DFT results

With r2SCAN, we obtain for OsW2N (P-6m2) a density of 18.91 g/cm^3, an E_hull (compound itself excluded from the hull) of -38 meV per atom, an E_coh of 7.51 eV per atom and an electronic DOS g(E_F) of 0.34 per eV per atom.

With r2SCAN, we obtain for an isolated Rh solute atom in RhRu7B16 (Imm2) an enthalpy of solution of the dopant of -0.21 eV, an enthalpy of solution of the dopant at saturation of 0.66 eV, an impurity relaxation volume Ω_rel of 0.6 Å^3 and a binding energy E_bind between a dopant atom and a vacancy of 0.46 eV.

Calculations on HfGeAs (P4/nmm) with r2SCAN yield a shear modulus of elasticity of 72 GPa and a Young's modulus E of 181 GPa.

With r2SCAN, we obtain for a (110)-oriented In2PbO5 surface (Cmcm) a valence band maximum below the vacuum level of 6.64 eV.